Computed values

1. orthorhombic-phase (100) Hf0.5Zr0.5O2 on top of a-SiO2, O vacancy (charge 0; 4.5 Å into the orthorhombic Hf0.5Zr0.5O2 from the interface; nearest its centre are Hf at 2.1 Å, Zr at 2.1 Å and Hf at 2.3 Å) in a stack: PBEsol on HSE06 geometries (remark: atoms' shifts narrowly missed their lab check; one small model of the interface; the alloy is an ordered stand-in) defect-induced O 1s core-level binding-energy shift without final-state effects, for an individual atom 3.5 Å from the defect centre 0.02 eV
2. bare (0001) face of beta-Si3N4, F atom (bonded to C; F-C 1.31 Å) of intact adsorbed octafluorocyclobutane, 0.67 nm⁻² coverage: r²SCAN ΔSCF on r²SCAN+rVV10 geometries (remark: not checked against measurements; the surface is metastable, as it has a lower form; at best metastable, as a reacted form is lower) F 1s BE shift (reference: F attached to C in C4F8 vapor) 0.00 eV, ΔBE_initial(F 1s) vs. F bonded to C in C4F8(g) 1.31 eV, final-state contribution to the F 1s core-level shift relative to F bonded to C in gas-phase C4F8 -1.31 eV
3. α-cristobalite SiO2(101) surface with 4.9 single silanol groups per nm², band of the C-C stretch of CH bonded to two C and Zr (mixed with the bend of CH bonded to two C and Zr; the higher in wavenumber of 2 such; 2 modes per cell) at the reacting site after the step O-SiMe3* + ZrCp(NMe2)3 → O-Zr(C5H5)(NMe2)2* + SiMe3(NMe2) (earlier: SiMe3(NMe2) binds at O-H and loses NMe2 as HNMe2), cell area 1.6 nm²: rev-vdW-DF2 (remark: not checked against measurements; the product may have lower forms) IR intensity per cell from the dynamic dipole normal to the surface 0.1 km/mol
4. adsorbate-free W (110) facet, Si atom (in Cl3Si; bonded to 3 Cl, and to 3 W of the surface) of the adsorbed product of the step SiCl4 → SiCl3* + Cl*, 0.88 nm⁻² coverage: RPBE ΔSCF on r²SCAN+rVV10 geometries (remark: its lab check passed, but had no case like this; the product may have lower forms) EB(Si 2p3/2) (EF = 0, calibrated to one experimental line) 101.25 eV
5. MgO (Fm-3m, No. 225), Hf_Mg, charge 0, spin 1, about C2h symmetry, nucleus: Mg with 6 O at 2.10 to 2.18 Å, 2.95 Å from the atom with the most spin, mean of 2 alike: PBEsol on HSE06 geometries (remark: another electronic state than HSE06's; not a gapped ground state in this method) magnesium-25 quadrupole coupling constant eQV_zz/h -3.01 MHz, spin density integrated over the atom's Voronoi cell 0.038 electrons
6. gaseous Hf(NMe2)3(OH), name: tris(dimethylamido)(hydroxo)hafnium: binary-encounter-Bethe (BEB) theory on Hartree-Fock orbitals with an ωB97M-V threshold (remark: not checked against measurements) 8 eV total electron ionisation (EI) cross-section 0.0748 Å², 10 eV total electron ionisation (EI) cross-section 1.06 Å², 12 eV total electron ionisation (EI) cross-section 2.14 Å², 15 eV total electron ionisation (EI) cross-section 4.58 Å²
7. CHOH on (CH3)3CN/Mo(321) at a precoverage of 3.0 (CH3)3CN/nm², surface cell area 1.67 nm²: r²SCAN+rVV10//rev-vdW-DF2 (remark: the same calculation in rev-vdW-DF2 missed its lab check on clean surfaces; the layer rearranges into a lower form than its reference; the search may have missed a lower arrangement of the layer; the clean surface's cell may differ in width) change in adsorption energy relative to the clean surface (positive = weaker binding) 0.18 eV
8. rhombohedral BaTiO3 (R3m, No. 160), Ru_Ba: r²SCAN closest ruthenium–oxygen distance, charge state +4 1.61 Å, displacement of Ru from the lattice site in charge state +4 1.07 Å, closest ruthenium–oxygen distance, charge state +2 1.91 Å, displacement of Ru from the lattice site in charge state +2 1.01 Å, closest ruthenium–oxygen distance, charge state +1 1.90 Å, displacement of Ru from the lattice site in charge state +1 1.01 Å
9. monoclinic HfO2 (P2_1/c, No. 14), S_O-Nb_Hf, q = +1, 3-fold coordinated O site, host O–Hf bond lengths 2.04–2.14 Å: r²SCAN (remark: such values missed their lab check) initial-state O 1s core-level binding energy shift relative to the pristine crystal, averaged over 2 atoms at 3.4 Å from the defect center (lower value of 2 inequivalent site types at that distance) 0.12 eV, initial-state O 1s core-level shift (CLS, binding-energy scale) from pristine bulk for one atom in the shell 3.4 Å from the defect center, higher in value of the shell's 2 site classes 0.21 eV, O 1s binding energy shift from the defect-free crystal in the initial-state approximation, for one atom 3.8 Å from the defect centre (lower value of 2 site types at this distance) 0.06 eV, initial-state O 1s core-level shift (CLS, binding-energy scale) from pristine bulk for one atom in the shell 3.8 Å from the defect center, higher in value of the shell's 2 site classes 0.22 eV, O 1s EB(defective) − EB(pristine) in the initial-state picture for an atom 4.9 Å from the defect centre 0.33 eV
10. GaF3 in amorphous form, reaction Ga(PMe3)* + 3 F* → Ga vacancy + GaF3(PMe3)(g) at a top Ga atom (originally bonded to 5 F), 1.39 nm² surface cell: ωB97M-V//r²SCAN+rVV10 (remark: not checked against measurements; a state may be metastable; one site of one small amorphous model) E_des(etch product) 3.08 eV
11. bare α-Al2O3(1-102), ordered monolayer of the phosphonic acid C8H19O3P (R-PO(OH)2 → RPO3H* + H*, R = octyl, H* on a surface anion), 2.74 molecules per nm², 2 per cell: r²SCAN+rVV10 on rev-vdW-DF2 geometries (remark: this kind of calculation missed its lab check; such changes were mostly too negative; protons moved, so the layer isn't quite the equation's product) Φ_coated − Φ_uncoated (step in E_vac at zero band bending) -0.20 eV
12. HF-mediated Ga–O bond scission in the Ga2O3 model cluster GaCl2(H2O)-OGa(OH)2(H2O) in water, 3 extra explicit H2O, [etchant] = 1 M, incoming ligand coordinates to the metal first: PBE0-D3(BJ)/SMD//B3LYP-D4 (remark: this method missed its lab check; the metal has fewer neighbors than in many solids, so may react far more easily than its film; the metal may hold too few waters; ωB97M-V's barriers on metals are below measured ones; forms with a further bridge, which can be much lower, were left out) overall free-energy barrier ΔG‡ (25 °C, largest climb from the reactants or any earlier minimum) 36.4 kJ mol⁻¹, log10 of the pseudo-first-order Eyring rate constant per bond in s⁻¹ at 25 °C and 1 mol/L etchant 6.4